Calculations on Nb4AsP3 [Cm] with r2SCAN+D3(BJ)+SOC yield a density of states within about 0.4 eV of the Fermi level of 0.241 states/eV per atom.
With r2SCAN+SOC, we obtain for a neutral Pd vacancy (V_{Pd}) in BaPdGeSi2 [I4mm] (45-atom cell) a density of states within about 0.4 eV of the Fermi level of 0.352 states/eV per atom.